When a CuIn3P2Te2(113) slab (Fmm2) is calculated with r2SCAN, the surface energy is 0.55 J/m2. We ran r2SCAN on the (01-18) surface of SrCa3O4 (R-3m) and found that its surface energy is 0.71 J/m2. We ran r2SCAN on a NaHf4N5(001) slab (I4/m) and found that its surface energy is 1.31 J/m2. When the (011) surface of Na3BiO4 (P2/c) is calculated with r2SCAN, the surface energy is 0.69 J/m2. We ran r2SCAN on an ErTiGe(001) slab (P4/nmm) and found that its surface energy is 0.88 J/m2. We ran r2SCAN on the (310) surface of La3PI3 (I4132) and found that its surface energy is 0.43 J/m2. When a Ca4Ga2N(100) slab (I41/amd) is calculated with r2SCAN, the surface energy is 0.79 J/m2. We ran r2SCAN on a FeGa35N36(01-11) slab (P3m1) and found that its surface energy is 2.75 J/m2. We ran r2SCAN on a TaNb6Au(312) slab (Pm-3) and found that its surface energy is 2.52 J/m2. We ran r2SCAN on a V20Si4C7P(101) slab (Cmm2) and found that its surface energy is 2.86 J/m2. We ran r2SCAN on a Gd2Zr2O7 pyrochlore(111) slab and found that its surface energy is 1.01 J/m2. When the (310) surface of Mg4VO5 (I4/m) is calculated with r2SCAN+rVV10, the surface energy is 1.35 J/m2. When the (01-11) surface of SrMg7Zn4O12 (P3m1) is calculated with r2SCAN, the surface energy is 0.74 J/m2. When the (12-1) surface of Cu8Sn3AsS12 (P1) is calculated with r2SCAN, the surface energy is 0.34 J/m2. When a Sc5Ni4Si6(011) slab (Immm) (treated as non-magnetic) is calculated with r2SCAN, the surface energy is 1.62 J/m2. We ran r2SCAN on a LiCu3Ru2O6(110) slab (C2/m) (remark: may be polar) and found that its surface energy is 1.12 J/m2. When a BaSrBi3(010) slab (Pnna) is calculated with r2SCAN+rVV10, the surface energy is 0.57 J/m2. We ran r2SCAN+D4 on the (211) surface of Y4As3 (I-43d) and found that its surface energy is 1.17 J/m2. We ran r2SCAN on a TmFe6Sn6(10-10) slab (P6/mmm) and found that its surface energy is 1.05 J/m2. We ran r2SCAN on a Sr4TiN4(101) slab (P-1) and found that its surface energy is 0.88 J/m2. When the (001) surface of Nb2Te (P4/nmm) is calculated with vdW-DF3-opt2, the surface energy is 0.26 J/m2. When a Co7Ge(010) slab (Pmm2) is calculated with r2SCAN, the surface energy is 1.94 J/m2. We ran r2SCAN on a HfZr5N3(10-1) slab (C2/m) and found that its surface energy is 1.84 J/m2. We ran r2SCAN+rVV10 on a MgCdGe2As4(213) slab (I-4) (remark: may be polar) and found that its surface energy is 0.86 J/m2. When a hexagonal BiPO4(10-12) slab (P3121) is calculated with r2SCAN+rVV10 (remark: perhaps lowered by a distortion), the surface energy is 0.77 J/m2. We ran r2SCAN on the (110) surface of Heusler LiPd2Ge (Fm-3m) and found that its surface energy is 0.92 J/m2. When the (10-1) surface of Ni7PdSi8 (P-1) (no spin) is calculated with r2SCAN, the surface energy is 1.82 J/m2. We ran r2SCAN on a ScSF(150) slab (Cmcm) and found that its surface energy is 0.49 J/m2. We ran r2SCAN+rVV10 on a Cd7ZnTe8(100) slab (F-43m) and found that its surface energy is 0.45 J/m2. We ran r2SCAN on a Ta3Fe3AlSi5(010) slab (Immm) and found that its surface energy is 2.29 J/m2. When a Mg16Sn8Ge8SbP31(110) slab (P1) is calculated with r2SCAN (remark: may be polar), the surface energy is 0.86 J/m2. When an AgAsSe2(11-23) slab (R-3m) is calculated with r2SCAN (remark: perhaps lowered by a distortion), the surface energy is 0.28 J/m2.